{"formula": "nickel chromate", "sg": "Cmcm, no. 63", "xc": "r2SCAN+rVV10", "bulk modulus [GPa]": 92}
{"formula": "La2ScRh4Al", "sg": "I4/mmm", "xc": "r2SCAN", "bulk modulus [GPa]": 109}
{"formula": "Zn2Ge2As3P", "sg": "C2, no. 5", "xc": "r2SCAN", "bulk modulus [GPa]": 73}
{"formula": "hafnium disulfide", "sg": "Fd-3m, no. 227", "xc": "r2SCAN+D4", "bulk modulus [GPa]": 49, "measured": "HfS2 (P-3m1): bulk modulus 31.9 GPa"}
{"formula": "KSr2YPtZn3", "sg": "P-6m2", "xc": "r2SCAN+rVV10", "bulk modulus [GPa]": 22}
{"formula": "In5Ga2N7", "sg": "P21, no. 4", "xc": "r2SCAN", "bulk modulus [GPa]": 154}
{"formula": "MgB7", "sg": "Imma", "xc": "r2SCAN+rVV10", "bulk modulus [GPa]": 192}
{"formula": "barium hexafluorosilicate", "sg": "R-3m, no. 166", "xc": "r2SCAN+rVV10", "bulk modulus [GPa]": 68}
{"formula": "NiCoSn2O6", "sg": "R-3, no. 148", "xc": "r2SCAN+U", "bulk modulus [GPa]": 179}
{"formula": "TiTaReAu", "sg": "P4/nmm, no. 129", "xc": "PBEsol", "bulk modulus [GPa]": 228}
{"formula": "LaAg2Sb2", "sg": "Cmcm, no. 63", "xc": "r2SCAN+rVV10", "bulk modulus [GPa]": 71}
{"formula": "HgF2·H2O", "sg": "P-1, no. 2", "xc": "r2SCAN+rVV10", "bulk modulus [GPa]": 47}
{"formula": "CaSnAs2", "sg": "R-3m, no. 166", "xc": "r2SCAN+rVV10", "bulk modulus [GPa]": 64}
{"formula": "Zn24Se6S17", "sg": "Pm, no. 6", "xc": "r2SCAN", "bulk modulus [GPa]": 71}
{"formula": "NaTa12Nb4W5TeSe", "sg": "P4mm, no. 99", "xc": "r2SCAN", "bulk modulus [GPa]": 151}
{"formula": "Gd4Cr4SiO20", "sg": "I41/amd, no. 141", "xc": "r2SCAN", "bulk modulus [GPa]": 101}
{"formula": "D022 HfGa3", "sg": "I4/mmm, no. 139", "xc": "r2SCAN", "bulk modulus [GPa]": 114}
{"formula": "Ag2HfI2Cl4", "sg": "P2/c, no. 13", "xc": "r2SCAN+rVV10", "bulk modulus [GPa]": 12}
{"formula": "AgCrO4", "sg": "Cmcm, no. 63", "xc": "r2SCAN+U", "bulk modulus [GPa]": 59}
{"formula": "vanadium pentoxide", "sg": "C2/m, no. 12", "xc": "r2SCAN+D4", "bulk modulus [GPa]": 55, "measured": "V2O5 (Pmmn): bulk modulus 50 GPa"}
{"formula": "D019 MgCd3", "xc": "r2SCAN+rVV10", "bulk modulus [GPa]": 58, "measured": "bulk modulus 40.1 GPa (Voigt average from measured stiffnesses)"}
{"formula": "Bi2Zr6N5", "sg": "R-3m, no. 166", "xc": "r2SCAN+rVV10", "bulk modulus [GPa]": 110}
{"formula": "CsRh3O6", "sg": "P41, no. 76", "xc": "r2SCAN", "bulk modulus [GPa]": 104}
{"formula": "Ca2Rh2Al", "sg": "Immm", "xc": "r2SCAN", "bulk modulus [GPa]": 80}